First-principles data

HfTaB4 (space group P6/mmm) | r2SCAN | density ρ: 11.78 g/cm3 | signed distance to the hull of all other phases (positive above): 21 meV per atom | E_coh: 7.40 eV per atom | DOS at the Fermi level: 0.20 per eV per atom
BaAuSeF (space group Cmme) | r2SCAN+rVV10 | density ρ: 7.77 g/cm3 | signed distance to the hull of all other phases (positive above): -42 meV per atom | E_coh: 4.66 eV per atom
RbK2BN2 (space group I4/mmm) | r2SCAN | density ρ: 2.76 g/cm3 | signed distance to the hull of all other phases (positive above): 15 meV per atom | E_coh: 3.57 eV per atom
YTh (space group P-6m2) | r2SCAN | density ρ: 8.17 g/cm3 | signed distance to the hull of all other phases (positive above): 96 meV per atom | E_coh: 4.94 eV per atom
SrBi2Te4 (space group R-3m) | r2SCAN+rVV10 | density ρ: 6.74 g/cm3 | signed distance to the hull of all other phases (positive above): 41 meV per atom | E_coh: 3.17 eV per atom
LaTh2 (space group I4/mmm) | r2SCAN | density ρ: 10.05 g/cm3 | signed distance to the hull of all other phases (positive above): 40 meV per atom | E_coh: 5.23 eV per atom | DOS at the Fermi level: 1.51 per eV per atom
Ac2GaRhO6 (space group R-3) | r2SCAN | density ρ: 9.48 g/cm3 | signed distance to the hull of all other phases (positive above): 0 meV per atom | E_coh: 5.90 eV per atom
BaIn2Sb2 (space group P63/mmc) | r2SCAN+rVV10 | density ρ: 5.74 g/cm3 | signed distance to the hull of all other phases (positive above): -19 meV per atom | E_coh: 3.28 eV per atom | DOS at the Fermi level: 0.00 per eV per atom